Simulation summary

PBEsol predicts that cubic PbTiO$_{3}$ [Pm$\bar{3}$m] (Pm-3m starting model) has an energy relative to the P4mm phase of 15.92 meV per atom.

SevenNet-l3i5+D3(BJ) (machine-learned potential) predicts that orthorhombic GaAlB$_{2}$N$_{4}$ [Amm2] (uniaxially strained by -1% along [100]) has an atomic volume of 8.2 A^3/atom.

r2SCAN predicts that tetragonal SrSnN$_{2}$ (strontium tin nitride) [P4/nmm] (20 GPa) has a length of lattice vector a of 3.824 Å, a unit-cell edge length c of 7.957 Å, a crystallographic density D$_{x}$ of 6.690 g cm⁻³ and an average distance from each atom to its closest neighbor of 2.089 Å.

PBEsol gives tetragonal ThGeSe [I4/mmm] (remark: doubtful) an electronic DOS in a window of about ±0.2 eV centered on the Fermi energy of 0.194 states/eV per atom.

PBE gives hexagonal BaY$_{2}$Zr intermetallic [P$\bar{6}$m2] a calculated E$_{g}$ of 0.00 eV.

PBEsol gives CaMn2As2 [P-3m1] (remark: doubtful) an electronic DOS in a window of about ±0.2 eV centered on the Fermi energy of 0.295 states/eV per atom.

LDA gives monoclinic Ta$_{2}$SbVO$_{10}$ [Pm] a length of lattice vector a of 6.100 Å, a cell length b of 3.707 Å, a unit-cell edge length c of 7.133 Å, a crystallographic density D$_{x}$ of 7.169 g cm⁻³, an average distance from each atom to its closest neighbor of 1.885 Å and a lattice angle β of the conventional cell of 94.14 degrees.

r2SCAN gives hexagonal Ag$_{2}$CO$_{3}$ [P6$_{3}$/mmc] (remark: doubtful) a hole eff. mass (directional harmonic avg.) of 1.481 m_0.

rev-vdW-DF2 predicts that 1T-PtTe$_{2}$ (+2% equibiaxial strain in (10$\bar{1}$0)) has a softest optical mode frequency at q = 0 (negative if unstable) of 99.08 1/cm.

RPBE predicts that B1 LaP (-2.4% equibiaxial strain in (001)) has an E$_{strain}$ of 19.37 meV per atom and a mean biaxial stress (tension positive) of -4.769 GPa.

PBE gives trigonal Sn$_{2}$PbSeTe$_{2}$ [P3m1] an E$_{f}$ of -0.40 eV atom⁻¹.

PBE+D3 predicts that rocksalt AgCl [Fm$\bar{3}$m] has an effective mass of electrons of 0.27 m_0. Measurements on AgCl (Fm-3m) find an electron mass of 0.43 m_e.

LDA gives trigonal TiSeS [P$\bar{3}$m1] (+1.6% [11$\bar{2}$0] uniaxial strain, lateral dimensions fixed) an electronic DOS in a window of about ±0.2 eV centered on the Fermi energy of 0.264 states/eV per atom.

r2SCAN gives cubic CoFe intermetallic [Pm$\bar{3}$m] an electronic DOS in a window of about ±0.2 eV centered on the Fermi energy of 0.401 states/eV per atom, a DOS spin polarization near E$_{F}$ of -33.40 % and a maximum site-projected spin moment of 2.986 μ_B. Experimentally, it has an ordered moment of 2.9 μB (for Fe).

PBEsol predicts that LiNO2 [Imm2] has a softest optical mode frequency at q = 0 (negative if unstable) of 131.6 1/cm.

PET-MAD-S 1.6 (machine-learned potential) predicts that InGaPAs [R3m] (+2.4% biaxial strain in the (0001) plane) has an atomic volume of 25.1 A^3/atom.